First-principles data

Compound  Space group  Case  Theory  Remark  Energy of formation [eV/atom]
Cs<sub>2</sub>Ag<sub>2</sub>HfSe<sub>4</sub>  C222  -  LDA  doubtful: it includes the strain energy of another functional's geometry  -0.97
Co2Pt3  C2/m  -  MACE-MPA-0 (machine-learned potential)  -  -0.07
Rh<sub>4</sub>CuAl<sub>5</sub>  P4/mmm  -  HSE06  doubtful: it includes the strain energy of another functional's geometry  -1.14
Ag<sub>4</sub>SiGeS<sub>6</sub>  P1  -  r2SCAN  -  -0.38
NaLiZnS<sub>2</sub>  P3m1  -  PET-OMat-S (machine-learned potential)  -  -1.09
VSb<sub>2</sub>S<sub>6</sub>  R3  -  r2SCAN+D3(BJ)  -  -0.42
Cd2ZnO2Cl2  C2/m  -  PBEsol  -  -1.13
MgAg<sub>2</sub>GeSe<sub>4</sub>  I-42m  -  r2SCAN  -  -0.53
Ca2SiTe4  Imma  Imma order with 62% unlike pairs  PBEsol  -  -0.63
V2Rh3  I4/mmm  -  r2SCAN  -  -0.36
Zr<sub>2</sub>NbFe<sub>2</sub>  Immm  -  r2SCAN  -  0.06
PuSi  Pnma  -  r2SCAN-L  doubtful: it includes the strain energy of another functional's geometry  -0.66
Ba<sub>2</sub>Al<sub>2</sub>O<sub>5</sub>  P4/mmm  -  PBEsol  doubtful: two programs disagree under PBEsol  -2.90
BiAsOS<sub>2</sub>  P4/nmm  -  LDA  -  -0.75
AgGaOS  P2<sub>1</sub>/c  -  PBEsol  -  -0.92
Sn<sub>4</sub>Zn<sub>4</sub>Te<sub>3</sub>Se<sub>5</sub>  Cmm2  Cmm2-type order, 25% pairs of dissimilar atoms  r2SCAN+rVV10  -  -0.40
Zr<sub>3</sub>PtPdNiGa<sub>3</sub>  P-62m  -  r2SCAN  -  -0.86
Ba2LuGaAu2Te6  C2/m  -  PET-OMat-S (machine-learned potential)  -  -0.90
TiV<sub>4</sub>Cr  F-43m  -  RPA@r2SCAN  doubtful: it includes the strain energy of another functional's geometry  0.16
WSnS<sub>4</sub>  Cm  -  r2SCAN  doubtful: it includes the strain energy of another functional's geometry  -0.37
Cd<sub>2</sub>Zn<sub>2</sub>SeTe<sub>3</sub>  P-4m2  -  r2SCAN  -  -0.59
Ca<sub>3</sub>SeTe<sub>2</sub>  P-3m1  -  HSE06  -  -1.95
Sc4AsTe4  I4/m  -  vdW-DF-C09  doubtful: it includes the strain energy of another functional's geometry  -1.25
La<sub>2</sub>Si<sub>2</sub>O<sub>7</sub>  C2/m  -  MACE-MPA-0 (machine-learned potential)  -  -3.36